Simulation summary

r²SCAN predicts that a Zn atom (bonded to 4 O; 3.34 Å from the defect) at interstitial H (charge -1; as H on metal; nearest metals Zn at 1.7 Å, In at 1.8 Å, Zn at 2.7 Å, Zn at 2.8 Å and Zn at 3.0 Å) in non-crystalline In–Ga–Zn oxide with [In]:[Ga]:[Zn] = 2:1:3 (remark: such values missed their lab check; a learned potential made the glass; usually not the lowest form at this charge; includes a lasting rearrangement of the glass) has a ⁶⁷Zn quadrupolar coupling constant C_Q of -19.1 MHz and an EFG tensor asymmetry of 0.47.
LAK on r2SCAN geometries predicts that a Zn atom (bonded to 4 O at 1.92 to 2.08 Å) (the lower in coupling of 2 such) in amorphous In-Zn-O with In:Zn = 1:2 (pristine, quenched model 3) (remark: such values missed their lab check; a learned potential made the glass) has a ⁶⁷Zn quadrupolar coupling constant C_Q of 24.5 MHz.
HSE06 on r2SCAN geometries gives a Zn atom (bonded to 4 O; 3.59 Å from the defect) (the lower in coupling of 2 such) at an O vacancy (charge +2; the missing O was bonded to 1 In and 3 Zn; nearest metals Zn at 2.4 Å, Zn at 2.5 Å, Zn at 2.7 Å, Zn at 3.1 Å and In at 3.1 Å) in amorphous In-Zn-O with In:Zn = 1:5 (remark: such values missed their lab check; a learned potential made the glass; includes a lasting rearrangement of the glass) a ⁶⁷Zn quadrupolar coupling constant C_Q of 13.7 MHz.
HSE06 on r2SCAN geometries predicts that a Zn atom (bonded to 3 O and 1 H; to 5 O without the defect; 1.68 Å from the defect) at an O vacancy holding two H (charge 0; as two H on metals; the missing O was bonded to 2 Ga and 1 Zn; nearest metals Ga at 1.8 Å, Zn at 2.0 Å, Ga at 2.8 Å, Zn at 3.2 Å and Zn at 3.3 Å) in amorphous Ga-Zn-O with Ga:Zn = 1:5 (remark: such values missed their lab check; a learned potential made the glass; includes a lasting rearrangement of the glass; the sign means little, as η is near 1) has a ⁶⁷Zn quadrupolar coupling constant C_Q of -14.5 MHz.
r2SCAN with semicore states predicts that a Zn atom (bonded to 5 O at 1.95 to 2.30 Å) in amorphous Ga-Zn oxide (Ga:Zn = 1:1) (defect-free, quenched sample 4) (remark: such values missed their lab check; a learned potential made the glass) has a ⁶⁷Zn quadrupolar coupling constant C_Q of 33.2 MHz.
HSE06 on r2SCAN geometries predicts that a Zn atom (bonded to 5 O; 3.83 Å from the defect) at an O vacancy with one H 3.6 Å away (charge -1; as H on metal; the missing O was bonded to 4 Zn; the metals nearest to the vacant site are Zn at 1.6 Å, In at 1.6 Å, Zn at 1.9 Å, Zn at 3.3 Å and Zn at 3.5 Å) in amorphous In-Ga-Zn oxide (In:Ga:Zn = 1:3:6) (remark: such values missed their lab check; a learned potential made the glass; metals trap two of the electrons, and in HSE06 such forms are almost never as stable as charge +1) has a ⁶⁷Zn quadrupolar coupling constant C_Q of 17.3 MHz.
LAK on r2SCAN geometries gives a Zn atom (bonded to 4 O; 3.36 Å from the defect) at an O vacancy holding one H (charge +1; as H on metal; the missing O was bonded to 1 Ga and 2 Zn; nearest metals Ga at 1.8 Å, Zn at 1.9 Å, Zn at 2.6 Å, Zn at 3.4 Å and Ga at 3.4 Å) in amorphous Ga-Zn-O with Ga:Zn = 1:2 (remark: such values missed their lab check; a learned potential made the glass) a ⁶⁷Zn quadrupolar coupling constant C_Q of 26.1 MHz.